First-principles data

wurtzite gallium(III) nitride, point defect W_Ga, total spin moment of 0 μB in the +3 charge state and 1 μB in the +2 charge state by r²SCAN + one-dimensional multiphonon theory with HSE06 coupling (remark: other routes probably dominate; the repulsion is overstated; such values missed their lab check badly, and real capture can be far faster) -> hole-capture cross section of the +2 charge state at 300 K, direct multiphonon process 5.9e-22 cm²
beta-silicon nitride, point defect O_N, N site type: 3 × Si at mean 1.73 Å, spin polarization 0 μB at q = +1 and 1 μB at q = 0 by DD-r²SCAN + one-dimensional multiphonon theory with HSE06 coupling (remark: one charge is never the lowest (negative U); one vibration describes it poorly; such values missed their lab check badly, and real capture can be far faster) -> hole-capture cross section of the 0 charge state at 300 K, direct multiphonon process 8.3e-24 cm²
4H-silicon carbide, point defect Cd_Si, Si(h) site, total magnetization 1 μ_B (q = -1) and 0 μ_B (q = -2) by r²SCAN + one-dimensional multiphonon theory with HSE06 coupling (remark: other routes probably dominate; such values missed their lab check badly, and real capture can be far faster) -> direct multiphonon electron capture cross-section at 300 K, charge state -1 3.3e-24 cm²
monoclinic hafnia, Sr_Hf–H_i center, total spin moment of 1 μB in the -2 charge state and 0 μB in the -3 charge state by HISS + one-dimensional multiphonon theory with HSE06 coupling (remark: one charge is never the lowest (negative U); the pair isn't bound at some charges; one vibration describes it poorly; the host also self-traps holes; from an extrapolated curve; other routes probably dominate; near or past the s-wave limit, so it only shows fast capture; depends on where the coupling is taken; such values missed their lab check badly, and real capture can be far faster) -> hole-capture cross section of the -3 charge state at 300 K, direct multiphonon process 1.8e-18 cm²
diamond cubic silicon (Fd-3m, cubic), point defect Pt_Si, total spin moment of 0 μB in the +2 charge state and 1 μB in the +1 charge state by r²SCAN + one-dimensional multiphonon theory with HSE06 coupling (remark: one charge would lose its carrier to a band; from an extrapolated curve; such values missed their lab check badly, and real capture can be far faster) -> hole-capture cross section of the +1 charge state at 300 K, direct multiphonon process 2.3e-17 cm²
corundum (aluminum oxide), point defect Ru_Al, total spin moment of 0 μB in the -1 charge state and 1 μB in the -2 charge state by HISS + one-dimensional multiphonon theory with HSE06 coupling (remark: one charge is never the lowest (negative U); the carrier changes its orbital on the way; from an extrapolated curve; such values missed their lab check badly, and real capture can be far faster) -> direct multiphonon electron capture cross-section at 300 K, charge state -1 4.6e-20 cm²
IGZO (P2/m, monoclinic), point defect Mn_Ga, cation-ordered structure, total magnetic moment 4 μB for q = 0 and 5 μB for q = -1 by r²SCAN + one-dimensional multiphonon theory with HSE06 coupling (remark: one charge would lose its carrier to a band; from an extrapolated curve; other routes probably dominate; such values missed their lab check badly, and real capture can be far faster) -> hole-capture cross section of the -1 charge state at 300 K, direct multiphonon process 6.2e-19 cm²